Simulation summary

compound; case; method; remark; result
solid Sn(PMe3)2Cl4; molecular crystal, space group P21/c, 2 formula units per primitive cell; r2SCAN+rVV10//rev-vdW-DF2; "the same calculation in rev-vdW-DF2 missed its lab check on differences between like compounds; melting and decomposition are ignored; a very soft mode may overstate the entropy and pressure"; "log10 of the vapor pressure in Pa (200 °C) 0.5; log10 of the vapor pressure in Pa (250 °C) 2.0"
solid Ti(C6H10NO2)2(OtBu)2 (C6H10NO2 has SMILES CC([O-])=CC(=O)N(C)C); molecular crystal, space group C2/c, 2 formula units per primitive cell; rev-vdW-DF2; "this method missed its lab check on differences between like compounds; melting and decomposition are ignored; this method overstates metal-organics' vapor pressures, on average over tenfold; this functional's sublimation energies depend on the pseudopotentials"; "log10 of the vapor pressure in Pa (25 °C) -5.8; log10 of the vapor pressure in Pa (100 °C) -0.6; log10 of the vapor pressure in Pa (150 °C) 1.9; log10 of the vapor pressure in Pa (200 °C) 3.8; sublimation temperature at a vapor pressure of 1 Torr 429 K"
solid Al2(OSiMe3)2Cl4; crystalline molecular solid, P21/c symmetry, primitive-cell Z = 2; r2SCAN+rVV10//rev-vdW-DF2; "the same calculation in rev-vdW-DF2 missed its lab check on differences between like compounds; melting and decomposition are ignored"; "log10 of the vapor pressure in Pa (25 °C) -1.0; log10 of the vapor pressure in Pa (50 °C) 0.4"
solid C7H16BN (SMILES [BH3-][N+]12CCC(CC1)CC2); molecular crystal structure, sp. gr. P213, primitive cell containing 4 f.u.; rev-vdW-DF2; "this method missed its lab check on differences between like compounds; melting and decomposition are ignored; this functional's sublimation energies depend on the pseudopotentials"; "log10 of the vapor pressure in Pa (25 °C) -1.6; log10 of the vapor pressure in Pa (75 °C) 0.7; log10 of the vapor pressure in Pa (125 °C) 2.4; log10 of the vapor pressure in Pa (175 °C) 3.7; sublimation temperature at a vapor pressure of 1 Torr 388 K"
solid Fe(C14H8F6) (C14H8F6 has SMILES FC1(F)C(F)(F)C(F)([c-]2cccc2)C1(F)[c-]1cccc1); crystalline molecular solid, P21/c symmetry, primitive-cell Z = 4; PBE0-D4//rev-vdW-DF2; "the same calculation in rev-vdW-DF2 missed its lab check on differences between like compounds; melting and decomposition are ignored; this method overstates metal-organics' vapor pressures, on average over tenfold"; "log10 of the vapor pressure in Pa (25 °C) 1.9; log10 of the vapor pressure in Pa (50 °C) 2.9; log10 of the vapor pressure in Pa (100 °C) 4.7; log10 of the vapor pressure in Pa (150 °C) 5.9; sublimation temperature at a vapor pressure of 1 Torr 304 K"
solid FePb2(hfac)6; molecular crystal, space group P-1, 1 formula unit per primitive cell, an ordered model of a disordered crystal; rev-vdW-DF2; "this method missed its lab check on differences between like compounds; melting and decomposition are ignored; this method overstates metal-organics' vapor pressures, on average over tenfold; a very soft mode may overstate the entropy and pressure; this functional's sublimation energies depend on the pseudopotentials"; "log10 of the vapor pressure in Pa (25 °C) -11.5; log10 of the vapor pressure in Pa (175 °C) 0.1; log10 of the vapor pressure in Pa (225 °C) 2.3; log10 of the vapor pressure in Pa (275 °C) 4.2; sublimation temperature at a vapor pressure of 1 Torr 493 K"
solid C12H24B2O4 (SMILES CC1(C)OB(B2OC(C)(C)C(C)(C)O2)OC1(C)C); molecular crystal, space group P21/c, 2 formula units per primitive cell, an ordered model of a disordered crystal; rev-vdW-DF2; "this method missed its lab check on differences between like compounds; melting and decomposition are ignored; a very soft mode may overstate the entropy and pressure; this functional's sublimation energies depend on the pseudopotentials"; "log10 of the vapor pressure in Pa (25 °C) -2.6; log10 of the vapor pressure in Pa (75 °C) 0.1; log10 of the vapor pressure in Pa (125 °C) 2.1; log10 of the vapor pressure in Pa (175 °C) 3.7; sublimation temperature at a vapor pressure of 1 Torr 398 K"
solid Gd(C5HMe4)3 (C5HMe4 has SMILES Cc1c(C)c(C)[cH-]c1C); molecular solid, R-3, 2 f.u. per primitive cell, assumed isostructural with the yttrium analogue; r2SCAN-D4//rev-vdW-DF2; "the same calculation in rev-vdW-DF2 missed its lab check on differences between like compounds; melting and decomposition are ignored; this method overstates metal-organics' vapor pressures, on average over tenfold"; "log10 of the vapor pressure in Pa (25 °C) -5.4; log10 of the vapor pressure in Pa (200 °C) 3.0; log10 of the vapor pressure in Pa (250 °C) 4.3; log10 of the vapor pressure in Pa (300 °C) 5.4; sublimation temperature at a vapor pressure of 1 Torr 447 K"
solid Fe3(CO)9S2; molecular crystal, space group P-1, 2 formula units per primitive cell; r2SCAN+rVV10//rev-vdW-DF2; "the same calculation in rev-vdW-DF2 missed its lab check on differences between like compounds; melting and decomposition are ignored; a very soft mode may overstate the entropy and pressure"; "log10 of the vapor pressure in Pa (0 °C) -4.4; log10 of the vapor pressure in Pa (25 °C) -2.5; log10 of the vapor pressure in Pa (50 °C) -0.9; log10 of the vapor pressure in Pa (100 °C) 1.7; sublimation temperature at a vapor pressure of 1 Torr 382 K"
solid Ga2(C5H9O2)2(C4H9)4 (C5H9O2 has SMILES [O-]CC1CCCO1, C4H9 has SMILES [CH2-]C(C)C); molecular crystal, space group P-1, 1 formula unit per primitive cell, hypothetical packing copied from the Al analogue; PBE0-D4//rev-vdW-DF2; "the same calculation in rev-vdW-DF2 missed its lab check on differences between like compounds; melting and decomposition are ignored; this method overstates metal-organics' vapor pressures, on average over tenfold"; "log10 of the vapor pressure in Pa (25 °C) -3.9; log10 of the vapor pressure in Pa (150 °C) 3.4; log10 of the vapor pressure in Pa (200 °C) 5.2; log10 of the vapor pressure in Pa (250 °C) 6.6; sublimation temperature at a vapor pressure of 1 Torr 395 K"
solid La2(OtBu)2(C5H5)4; molecular solid, P21/c, 2 f.u. per primitive cell, assumed isostructural with the erbium analogue; r2SCAN-D4//rev-vdW-DF2; "the same calculation in rev-vdW-DF2 missed its lab check on differences between like compounds; melting and decomposition are ignored; this method overstates metal-organics' vapor pressures, on average over tenfold; a very soft mode may overstate the entropy and pressure"; "log10 of the vapor pressure in Pa (25 °C) -7.3; log10 of the vapor pressure in Pa (200 °C) 2.1; log10 of the vapor pressure in Pa (250 °C) 3.6; log10 of the vapor pressure in Pa (300 °C) 4.9; sublimation temperature at a vapor pressure of 1 Torr 474 K"
solid Hf(C6H10NO2)2(OtBu)2 (C6H10NO2 has SMILES CC([O-])=CC(=O)N(C)C); molecular solid, C2/c, 2 f.u. per primitive cell, assumed isostructural with the titanium analogue; r2SCAN+rVV10//rev-vdW-DF2; "the same calculation in rev-vdW-DF2 missed its lab check on differences between like compounds; melting and decomposition are ignored; a very soft mode may overstate the entropy and pressure"; "log10 of the vapor pressure in Pa (25 °C) -6.4; log10 of the vapor pressure in Pa (75 °C) -2.3; log10 of the vapor pressure in Pa (125 °C) 0.7; log10 of the vapor pressure in Pa (175 °C) 3.0; sublimation temperature at a vapor pressure of 1 Torr 428 K"
solid Bi(C15H39N4Si3) (C15H39N4Si3 has SMILES C[Si](C)(C)[N-]CCN(CC[N-][Si](C)(C)C)CC[N-][Si](C)(C)C); molecular crystal, space group R-3, 2 formula units per primitive cell; r2SCAN-D4//rev-vdW-DF2; "the same calculation in rev-vdW-DF2 missed its lab check on differences between like compounds; melting and decomposition are ignored; this method overstates metal-organics' vapor pressures, on average over tenfold"; "log10 of the vapor pressure in Pa (25 °C) -2.5; log10 of the vapor pressure in Pa (100 °C) 1.8; log10 of the vapor pressure in Pa (150 °C) 3.8; log10 of the vapor pressure in Pa (200 °C) 5.3; sublimation temperature at a vapor pressure of 1 Torr 381 K"
solid In2(C5H10N)2(Me)4 (C5H10N has SMILES [NH-]C1CCCC1); molecular crystal, space group P21, hypothetical packing copied from the Al analogue; r2SCAN-D4//rev-vdW-DF2; "the same calculation in rev-vdW-DF2 missed its lab check on differences between like compounds; melting and decomposition are ignored; this method overstates metal-organics' vapor pressures, on average over tenfold; the real compound may be bridged, and far less volatile"; "log10 of the vapor pressure in Pa (25 °C) -0.5; log10 of the vapor pressure in Pa (50 °C) 1.0; log10 of the vapor pressure in Pa (100 °C) 3.4; log10 of the vapor pressure in Pa (150 °C) 5.3; sublimation temperature at a vapor pressure of 1 Torr 344 K"